Q: What does HSE06+D3 give for a sheet of GeSbTe3 (R-3) (1 layer)?
A: The cleavage energy is 0.22 J/m².

Task: estimate the revM06 result for a Li_i (q = 0) center in Hf2Zr2S5Se3 (P3m1) (simulation box of 36 atoms).
Answer: theoretical gap between filled and empty levels 0.000 eV, net spin moment of the cell 1 μB and largest spin moment on one atom 0.142 μB

Task: estimate the HSE03+SOC result for Pd3PtAu2Zn2 (I4mm).
Answer: density of states within about 0.4 eV of the Fermi level 0.247 states/eV per atom

Task: estimate the PET-OMat-S (machine-learned potential) result for Fe4CoNiSn6 (Immm).
Answer: bulk modulus 91 GPa